GW (G0W0@HSE06) run on tetragonal Cu2InGaSe4 [I-42m] finished: calculated band gap = 1.13 eV
r2SCAN+rVV10 with HSE06 band edges run on P-4m2 AlGaAs2(001) [zincblende (100)] on I4/mcm AgAuF4(100) (remark: this method missed its lab check) finished: conduction offset (film less substrate) = 0.93 eV